Within DFT-HSE06, near-interfacial V_O defect with one H atom added, a-HfO<sub>2</sub> on a-InGaZnO<sub>4</sub> (depth in a-InGaZnO<sub>4</sub> = 2.0 Å, relative to interface 2) (remark: one site in one model; the passivant doesn't stay bonded at the defect; its depth differs with its charge; this method missed its lab check) is found to have an isotropic 115In hyperfine splitting constant of the atom bearing the most spin density, in the +2 charge state of 5020.3 MHz.